{"compound": "ScAlB10N12", "space_group": "Imm2, #44", "method": "PBE+D3(BJ)", "remark": "doubtful: the cell and its end members may not have kept one structure", "mixing enthalpy with respect to P-62m AlB5N6 and P-62m ScB5N6 [meV atom⁻¹]": 16.56}